We ran PET-OMat-S (machine-learned potential) on WRu2Ni in P4/mmm, No. 123 (remark: without LO-TO splitting) and found that its top optical phonon is 229 cm-1.

When CTe2 in Ibam is calculated with PET-OMAD-S+D3(BJ) (machine-learned potential) (remark: doubtful: it relaxed to a cell whose proportions differ from the given one's by over 8%; without LO-TO splitting), the top optical phonon is 972 cm-1.

When ScZrRuRh in P4mm, No. 99 is calculated with DFT-PBEsol (remark: without LO-TO splitting), the top optical phonon is 309 cm-1.

We ran DFT-r2SCAN on Al5P2As2Bi in R3m (-1% biaxial strain in the (0001) plane) (remark: without LO-TO splitting) and found that its top optical phonon is 443 cm-1.

We ran DFT-PBEsol on Mg2Pt3Si in R-3m (remark: without LO-TO splitting) and found that its top optical phonon is 386 cm-1.

When VRhZn in P4/nmm, No. 129 (-2% equibiaxial strain in (001)) is calculated with PET-OMAD-S (machine-learned potential) (remark: without LO-TO splitting), the top optical phonon is 322 cm-1.

When YSi2 in P6/mmm (+2.4% uniaxial strain along [1-100]) is calculated with HISS (remark: without LO-TO splitting), the top optical phonon is 479 cm-1.

When NbCu2 in Immm, No. 71 is calculated with DFT-r2SCAN (remark: without LO-TO splitting), the top optical phonon is 231 cm-1.

When CoNi2Cu in P4/mmm, No. 123 (same cell size and shape as CoPt2Cu) is calculated with DFT-r2SCAN (remark: without LO-TO splitting), the top optical phonon is 191 cm-1.

When FrRbTiCl6 in F-43m, No. 216 is calculated with r²SCAN+D3(BJ)-ATM (remark: without LO-TO splitting), the top optical phonon is 326 cm-1.

When KMgBO3 in C2/c, No. 15 is calculated with DFT-r2SCAN (remark: without LO-TO splitting), the top optical phonon is 1285 cm-1.

We ran EAM (force field) on Au3Cu5 in Cmmm, No. 65 (+2.4% equibiaxial strain in (001)) (remark: without LO-TO splitting) and found that its top optical phonon is 218 cm-1.

When SrGe2S3 in P-3m1, No. 164 is calculated with DFT-r2SCAN (remark: without LO-TO splitting), the top optical phonon is 275 cm-1.

When AgInSn2 in Pmm2, No. 25 is calculated with DFT-HSE06 (remark: doubtful: it relaxed to a cell whose proportions differ from the given one's by over 8%; without LO-TO splitting), the top optical phonon is 103 cm-1.

When NbAuLi in Cmme, No. 67 is calculated with DFT-HSE06 (remark: without LO-TO splitting), the top optical phonon is 353 cm-1.

When CaIrAu in Imma is calculated with PET-OMAD-S (machine-learned potential) (remark: without LO-TO splitting), the top optical phonon is 217 cm-1.

When ordered AlP0.4As0.4Sb0.2 in R3m, No. 160 (external pressure of 6 GPa) is calculated with DFT-PBEsol (remark: without LO-TO splitting), the top optical phonon is 466 cm-1.

When ordered ScSi0.5Ge0.5Se3 in R3, No. 146 is calculated with r²SCAN+D3(BJ) (remark: without LO-TO splitting), the top optical phonon is 465 cm-1.

When ordered Mg0.8Zn0.2Se in R3m, No. 160 ([1-100] axis strained by +3%, remaining dimensions unchanged) is calculated with DFT-PBEsol (remark: without LO-TO splitting), the top optical phonon is 317 cm-1.

When Mg3Zn2S3Se2 in R3m (at 2 GPa) is calculated with DFT-r2SCAN (remark: without LO-TO splitting), the top optical phonon is 402 cm-1.

We ran DFT-PBEsol on Mo3Rh2Co in P-6m2, No. 187 (external pressure of 2 GPa) (remark: without LO-TO splitting) and found that its top optical phonon is 246 cm-1.

We ran DFT-PBEsol on NiCu3Al2 in P-3m1, No. 164 (remark: without LO-TO splitting) and found that its top optical phonon is 317 cm-1.

When Hf4TiS6Se4 in P3m1 is calculated with PET-OMat-S+D3(BJ) (machine-learned potential) (remark: without LO-TO splitting), the top optical phonon is 331 cm-1.

We ran vdW-DF3-opt1 on TiSiO4 (titanium orthosilicate) in Cmmm, No. 65 (remark: without LO-TO splitting) and found that its top optical phonon is 851 cm-1.

When NiPtCu8 in P4/m, No. 83 is calculated with PET-MAD-S 1.6 (machine-learned potential) (remark: without LO-TO splitting), the top optical phonon is 242 cm-1.

We ran vdW-DF3-opt1 on Pd5ZnAs in P4/mmm (remark: without LO-TO splitting) and found that its top optical phonon is 246 cm-1.

When SrLaAg2Ga2 in P-3m1, No. 164 (+1.2% uniaxial deformation along [11-20]) is calculated with DFT-HSE06 (remark: without LO-TO splitting), the top optical phonon is 154 cm-1.

When delta′-dititanium nitride is calculated with DFT (LDA) (remark: without LO-TO splitting), the top optical phonon is 672 cm-1.

We ran GAM on Li2LaGaO4 in I-42m, No. 121 (same cell size and shape as Li2LaAlO4) (remark: without LO-TO splitting) and found that its top optical phonon is 595 cm-1.

We ran HSEsol on B2 NiMn (-0.8% uniaxial deformation along [110]) (remark: without LO-TO splitting) and found that its top optical phonon is 271 cm-1.

When MgCdHgS3 in Cm is calculated with PET-OMAD-S (machine-learned potential) (remark: without LO-TO splitting), the top optical phonon is 340 cm-1.

We ran DFT-HSE06 on Mn5Ge in P-3m1, No. 164 (remark: without LO-TO splitting) and found that its top optical phonon is 236 cm-1.